Calculated properties

Formula  Case  Theory  Remark  Result
gaseous PO2  name: phosphorus dioxide  binary-encounter-Bethe (BEB) theory on G0W0 levels//ωB97X-D3(BJ)  this method missed its lab check  peak total electron-impact ionization cross section 5.64 Å²
gaseous RuBr2(CO)2  name: dibromodicarbonylruthenium  binary-encounter-Bethe (BEB) theory on G0W0 levels//ωB97X-D3(BJ)  not checked against measurements  peak total electron-impact ionization cross section 19.6 Å²; electron energy at the peak of the ionization cross section 72 eV
gaseous NbCl4  name: niobium tetrachloride  binary-encounter-Bethe (BEB) theory on G0W0 levels//ωB97X-D3(BJ)  not checked against measurements  peak total electron-impact ionization cross section 18.0 Å²; electron energy at the peak of the ionization cross section 69 eV
gaseous dmap  name: 1-dimethylamino-2-propoxyl radical  binary-encounter-Bethe (BEB) theory on G0W0 levels//ωB97X-D3(BJ)  this method missed its lab check  peak total electron-impact ionization cross section 18.5 Å²
gaseous Al(CF3)Cl  name: chloro(trifluoromethyl)aluminium  binary-encounter-Bethe (BEB) theory on G0W0 levels//ωB97X-D3(BJ)  this method missed its lab check  peak total electron-impact ionization cross section 11.0 Å²
gaseous SeO2Br2  name: dibromodioxoselenium  binary-encounter-Bethe (BEB) theory on Hartree-Fock orbitals with an ωB97M-V threshold  this method missed its lab check  peak total electron-impact ionization cross section 12.1 Å²
gaseous LaCl3(CO)  name: carbonyltrichlorolanthanum  binary-encounter-Bethe (BEB) theory on G0W0 levels//ωB97X-D3(BJ)  not checked against measurements  peak total electron-impact ionization cross section 18.7 Å²; electron energy at the peak of the ionization cross section 70 eV
gaseous TaF4(NCO)  name: tetrafluoro(isocyanato)tantalum  binary-encounter-Bethe (BEB) theory on G0W0 levels//ωB97X-D3(BJ)  not checked against measurements  peak total electron-impact ionization cross section 12.6 Å²; electron energy at the peak of the ionization cross section 108 eV